First-principles data

Crystal  Space group  Case  Theory  Remark  Result
La on Si's site near the interface of SiO2 on Si0.75Ge0.25(001) strained to Si  -  1.7 Å into the amorphous SiO2 from interface 1, at a site bonded to 4 O  HISS  one site in one model; shallow levels aren't counted  charge state with the lowest formation energy at every Fermi level in the Si₀.₇₅Ge₀.₂₅ gap -1 e
Al substituting for Si at the coincidence interface of tetragonal MoSi₂(110) with Ti(0001)  -  1 solute per 0.71 nm², 4:9 surface unit cell match, twist angle 0.1°, Ti strain 2.8% and 2.5%  RPBE  not checked against measurements; an idealized interface, with no sites tried inside the Ti; a lower structure may exist  energy change on moving the solute from a substitutional site in bulk MoSi₂ to the most stable segregation site 0.24 eV
one F atom on suspended graphene containing a double vacancy with its 4 rim C atoms replaced by O  -  -  r2SCAN+rVV10  r2SCAN+rVV10 missed the one such barrier measured  ΔE from the free atom to the saddle point for through-sheet diffusion 1.32 eV; energy relative to ½ F₂ at the transition state for passing through 2.16 eV; ETS for crossing the sheet vs an adatom on the pristine sheet 2.84 eV
amorphous In-Ga-Zn oxide (In:Ga:Zn = 5:1:6)  -  O atom (bonded to 2 In and 3 Zn; 2.79 Å from the defect) at an O vacancy with one H 2.4 Å away (charge -1; as H on metal; the missing O was bonded to 1 In and 2 Zn; the metals nearest to the vacant site are Zn at 1.5 Å, Zn at 1.6 Å, In at 2.4 Å, Zn at 2.8 Å and Zn at 2.9 Å)  LAK on r2SCAN geometries  such values missed their lab check; a learned potential made the glass; it may ionize in a larger cell; metals trap two of the electrons, and in HSE06 such forms are almost never as stable as charge +1  C_Q(¹⁷O) 3.62 MHz
monoclinic hafnium oxide  P2₁/c  (Ti_Hf–Zr_Hf) defect complex, charge -1, spin 1/2, about C1 symmetry, nucleus: Zr with 7 O at 2.03 to 2.29 Å, part of the defect, 3.85 Å from the atom with the most spin  PBEsol on HSE06 geometries  hardly checked against measurements for such a metal; the isotropic part is numerically unsure by about 3 MHz; the isotropic part lacks core polarization  isotropic ⁹¹Zr HFCC 0.42 MHz
amorphous In-Ga-Zn oxide (In:Ga:Zn = 1:2:1)  -  O atom (bonded to 3 Ga; 1.70 Å from the defect) at interstitial H (charge -1; as a hydroxyl; nearest metals Zn at 2.5 Å, Zn at 2.5 Å, Ga at 2.6 Å, Ga at 2.6 Å and Ga at 2.9 Å)  LAK on r2SCAN geometries  such values missed their lab check; a learned potential made the glass; metals trap two of the electrons, and in HSE06 such forms are almost never as stable as charge +1; includes a lasting rearrangement of the glass  C_Q(¹⁷O) 4.47 MHz
clean Ti(0001) surface  -  C atom (in C5H14NSi; bonded to 2 H and N, and to 3 Ti of the surface) of reacted SiMe3(NMe2) (split into C5H14NSi (on Ti) and H (on Ti)), areal coverage of 0.84 per square nanometer  PBEsol ΔSCF on r2SCAN+rVV10 geometries  not checked against measurements; other products may be lower  core-level C 1s binding-energy shift (relative to C bonded to 3 H and N in gaseous SiMe3(NMe2), after adding the adsorbate-free surface's work function) -1.49 eV
orthorhombic NiSi (nickel monosilicide)  Pnma  H_i-O_Ni defect pair (O off-center), MnP prototype, 96-site cell, d = 2.32 Å, non-overlapping host neighbour shells, H neighbours: 2 Ni + 1 Si, O neighbours: 3 Si  PBEsol on rescaled r2SCAN geometries  not checked against measurements; may include binding to the vacancy beside O  E_bind (> 0 attractive, < 0 repulsive) 0.297 eV